Calculated properties

Formula, Symmetry, Case, Theory, Remark, Surface energy σ [J m⁻²]
cadmoselite (cadmium selenide), -, "(10-10) face, 3.7 Å film", GGA-PBE, doubtful: it includes the strain energy of another functional's geometry, 0.19
MoP, P-6m2, "(11-20) surface, 11.3 Å film", PET-OMAD-S (machine-learned potential), -, 2.54